Q: What does r2SCAN ΔSCF on r2SCAN+rVV10 geometries give for a C atom (in C9H24HfN3; bonded to 3 H and N; one of 3 alike) of the adsorbed product of the step Hf(NEtMe)4 → Hf(NEtMe)3* + NEtMe* on bare monoclinic ZrO2(-111) (coverage 0.75 per nm²) (remark: not checked against measurements; the product may have lower forms)?
A: The EB(C 1s) − EB(C 1s of C bonded to 3 H and one N in gaseous TEMAH) is -0.16 eV, the C 1s core-level shift in the initial-state approximation, referenced to C bonded to 3 H and one N in the free Hf(NEtMe)4 molecule is 0.98 eV and the relaxation contribution to the C 1s chemical shift, referenced to C bonded to 3 H and one N in the free Hf(NEtMe)4 molecule is -1.14 eV.